With hybrid DFT (HSE06), we obtain for BaPb<sub>2</sub>Zr<sub>3</sub>O<sub>9</sub> (C2, monoclinic) a ΔE<sub>mix</sub> vs. Amm2 PbZrO<sub>3</sub> and Amm2 BaZrO<sub>3</sub> of 2.068 meV per atom.